| Crystal | Symmetry | System | Theory | Remark | Result |
|---|---|---|---|---|---|
| Mo5Nb2Ta (100) | I4/mmm, tetragonal | 6.7 Å thick layer | HSE12s | doubtful: it includes the strain energy of another functional's geometry | surface energy σ 3.23 J/m^2 |
| SnCd2Br6 | C2/m, monoclinic | neutral Sn vacancy, relative to the pure elements, supercell of 36 atoms | PET-OMat-S+D3(BJ) (machine-learned potential) | - | defect formation energy 2.10 eV |
| SO3 | P21/c | - | hybrid DFT (HSE06) | - | calculated largest eigenvalue gap in the neighborhood of the Fermi level 7.425 eV; calculated energy separation between the highest filled and lowest empty states 7.425 eV |
| Ru5Nb2Ti3 (110) | P4/mmm, tetragonal | 8.7 Å thick layer | DFT (LDA) | - | calculated band gap 0.00 eV |
| okayamalite (Ca2B2SiO7) | - | (100) face, 10.6 Å thick layer | hybrid DFT (HSE06) | - | surface energy σ 0.85 J/m^2 |
| MoNb5 | P4/mmm, tetragonal | - | DFT-PBEsol | - | calculated band gap 0.00 eV |
| Heusler InAu2Ho | - | - | PBEsol+SOC | - | magnetic moment per atom 0.87 μB per atom |
| HfTi5Nb2N8 | I4/mmm | Fe substituting for Ti (site 1 of 2), 20% Fe | DFT-PBEsol | - | density of states within about 0.4 eV of the Fermi energy 0.433 states/eV per atom; degree of spin polarisation around EF -1.63 %; total magnetization of the cell 2.78 μB; maximum local spin moment 2.596 μB |
| NiCu3Te3Se | R3m, rhombohedral | - | MACE-MPA-0 (machine-learned potential) | - | compression modulus 18 GPa |
| Co4FeHf | F-43m, cubic | neutral H interstitial defect, relative to the pure elements, supercell of 24 atoms | DFT (r2SCAN) | - | defect formation energy 0.34 eV |
| InCd2AgS4 | I-42m, tetragonal | Pb atom occupying an In lattice site, 1-in-5 replacement | MACE-MPA-0 (machine-learned potential) | - | substitutional energy 1.24 eV |
| BiTi2Hf2Sb | I4mm, tetragonal | Cd atom occupying a Sb lattice site, 1-in-5 replacement | r2SCAN-L | doubtful: it includes the strain energy of another functional's geometry | substitutional energy 1.93 eV |